{"formula": "O vacancy with 2 N in place of 2 O beside it near the interface of amorphous Al2O3 on amorphous InGaZn4O7", "case": "at a depth of 0.2 Å in amorphous Al2O3 from interface 1", "xc": "TASK", "remark": "one site in one model; a metastable level in HSE06; the glass itself may hold the carrier; a nearby site is lower; a lower state of another sort isn't counted; includes a wider rearrangement of the stack; the same calculation in HSE06 missed its lab check", "Fermi level above the amorphous InGaZn4O7 VBM at which charge states +2 and +1 have equal formation energy [eV]": 0.93, "Fermi level above the amorphous InGaZn4O7 VBM at which charge states +1 and 0 have equal formation energy [eV]": 0.98}
{"formula": "N-decorated O vacancy near the interface of amorphous HfO2 on amorphous InGaZn4O7", "case": "at a depth of 0.6 Å in amorphous InGaZn4O7 from interface 1", "xc": "HISS", "remark": "one site in one model; a metastable level in HSE06; the same calculation in HSE06 missed its lab check", "Fermi level above the amorphous InGaZn4O7 VBM at which charge states +1 and 0 have equal formation energy [eV]": 2.15, "Fermi level above the amorphous InGaZn4O7 VBM at which charge states 0 and -1 have equal formation energy [eV]": 2.26}